Calculations on Mg2ZnO3 [P-3m1] (ε_[0001] = +1.6%, uniaxial) with AM05+U yield a static dielectric constant of 14.1.